crystal  symmetry  system  functional  result
CoPdNi4  P3m1  (11-20) surface, 7.6 Å film  AM05  average DOS within approximately ±0.2 eV of the Fermi level 1.562 states/eV per atom; spin polarization near the Fermi level -77.10 %; maximum atom-resolved spin moment 1.931 μ_B
rhombohedral NbCo3 (0001) surface  R-3m  20.5 Å film  GGA-PBEsol  average DOS within approximately ±0.2 eV of the Fermi level 0.943 states/eV per atom; spin polarization near the Fermi level -22.74 %; maximum atom-resolved spin moment 1.105 μ_B
orthorhombic Zr3Ti2N5  Immm  -  r²SCAN+D3(BJ)+SOC  average DOS within approximately ±0.2 eV of the Fermi level 0.352 states/eV per atom
PtNiSi  P4/nmm  (100) surface, 12.4 Å film  r²SCAN  average DOS within approximately ±0.2 eV of the Fermi level 0.304 states/eV per atom
tetragonal Pt3AuZn4 (110) surface  P4/mmm  4.0 Å film  HSE  average DOS within approximately ±0.2 eV of the Fermi level 0.304 states/eV per atom
Ni2Cu  I41/amd  (101) surface, 10.3 Å film  GGA-PBEsol  average DOS within approximately ±0.2 eV of the Fermi level 1.352 states/eV per atom; spin polarization near the Fermi level -69.61 %; maximum atom-resolved spin moment 0.730 μ_B
tetragonal WMoPt4 (110) surface  P4/mmm  3.9 Å film  GGA-PBEsol  average DOS within approximately ±0.2 eV of the Fermi level 1.132 states/eV per atom
Fe4IrAl5  P4/mmm  (110) surface, 4.1 Å film  GGA-PBEsol  average DOS within approximately ±0.2 eV of the Fermi level 0.810 states/eV per atom; maximum atom-resolved spin moment 2.177 μ_B
Ir2PtNiAl4  P4mm  (110) surface, 4.2 Å film  HSE  average DOS within approximately ±0.2 eV of the Fermi level 0.353 states/eV per atom
tetragonal TiAg2Al (110) surface  P4/mmm  8.4 Å film  GGA-PBEsol  average DOS within approximately ±0.2 eV of the Fermi level 0.794 states/eV per atom; spin polarization near the Fermi level 15.07 %; maximum atom-resolved spin moment 1.212 μ_B
tetragonal LaBi3 (100) surface  I4/mmm  9.4 Å film  r²SCAN  average DOS within approximately ±0.2 eV of the Fermi level 0.561 states/eV per atom
tetragonal Hf5Ru4In (110) surface  P4/mmm  9.0 Å film  GGA-PBEsol  average DOS within approximately ±0.2 eV of the Fermi level 0.630 states/eV per atom